Formula, System, Functional, Remark, ⁶⁹Ga quadrupole coupling constant [MHz], EFG asymmetry parameter η, net spin within the atom's Voronoi cell [electrons], Site-projected net spin of s character (PAW sphere) [electrons], Integrated p spin density inside the atomic PAW sphere [electrons], d-orbital spin population in the atom's PAW sphere [electrons]
GaN, "iridium interstitial defect, charge +2, spin 1/2, about Cs symmetry, nucleus: Ga with 4 N at 1.89 to 2.12 Å and 1 Ir at 2.54 Å, 2.54 Å from the atom with the most spin", DFT-HSE06, this charge is never the stable one, 53.9, 0.31, 0.001, -0.003, -0.005, 0.007